Calculations on BGaTi (P$\bar{6}$m2) with GGA-PBEsol yield a lowest zone-centre optic mode frequency (negative when imaginary) of 115.5 cm^-1.
With HSE06 hybrid DFT, we obtain for AlNi$_2$Rh (P4/mmm) (remark: doubtful: it relaxed to a cell whose proportions differ from the given one's by over 8%) a lowest zone-centre optic mode frequency (negative when imaginary) of 154.2 cm^-1.
Calculations on OSn (Pmn2$_1$) (+2.25% shear strain between [100] and [010]) with DFT-LDA yield a lowest zone-centre optic mode frequency (negative when imaginary) of 100.0 cm^-1.
Calculations on AsK$_2$O$_8$PSr$_2$ (Amm2) with GGA-PBEsol yield a lowest zone-centre optic mode frequency (negative when imaginary) of 60.58 cm^-1, an average electronic part of the relative permittivity of 2.838 and a zero-frequency electronic refractive index (directional average) of 1.685.
With PET-OMat-S+D3(BJ) (machine-learned potential), we obtain for Na2GeMoN4 (I-4) a lowest zone-centre optic mode frequency (negative when imaginary) of 144.8 cm^-1.
Calculations on PbSc2GeO6 (R3) (on the lattice of PbSc2SnO6) with GGA-PBEsol yield a lowest zone-centre optic mode frequency (negative when imaginary) of 55.52 cm^-1.
Calculations on S$_2$SeSn$_2$Te (P3m1) (on the lattice of Ti2S2SeTe) with rVV10 yield a lowest zone-centre optic mode frequency (negative when imaginary) of 38.15 cm^-1.
Calculations on F$_6$FeLi (P312) with HSE06 hybrid DFT yield a lowest zone-centre optic mode frequency (negative when imaginary) of 118.2 cm^-1.
Calculations on AlV$_2$Zn$_5$ (C222) with r2SCAN meta-GGA yield a lowest zone-centre optic mode frequency (negative when imaginary) of 69.33 cm^-1.
With GFN1-xTB (tight binding), we obtain for CGe (P$\bar{6}$m2) (-1% biaxial strain in the (0001) plane) a lowest zone-centre optic mode frequency (negative when imaginary) of 93.62 cm^-1.
With HISS, we obtain for Cd$_3$HgS$_2$Se$_2$ (R3m) a lowest zone-centre optic mode frequency (negative when imaginary) of 25.57 cm^-1.
With GGA-PBEsol, we obtain for Cs4BiAsSb4 (Fmm2) (on the lattice of Fr4BiAsSb4) a lowest zone-centre optic mode frequency (negative when imaginary) of 14.25 cm^-1.
With r²SCAN+D4, we obtain for F$_4$MgRbTl (I4mm) (-2.4% biaxial strain in the (001) plane) a lowest zone-centre optic mode frequency (negative when imaginary) of 58.07 cm^-1, an average electronic part of the relative permittivity of 2.690, a zero-frequency electronic refractive index (directional average) of 1.640 and a birefringence Δn (n$_e$ − n$_o$) of -0.066.
Calculations on C54 TiSi2 (Fddd) with HSE06 hybrid DFT yield a lowest zone-centre optic mode frequency (negative when imaginary) of 196.0 cm^-1.
With vdW-DF-cx, we obtain for ordered Rb$_2$S$_{0.5}$Se$_{0.5}$ (P4/mmm) (+1% biaxial strain in the (001) plane, other dimensions held) a lowest zone-centre optic mode frequency (negative when imaginary) of 46.24 cm^-1.
With PET-MAD-S 1.6 (machine-learned potential), we obtain for Sn3Ge5 (P-4m2) (+1.5% biaxial strain in the (110) plane) a lowest zone-centre optic mode frequency (negative when imaginary) of 50.06 cm^-1.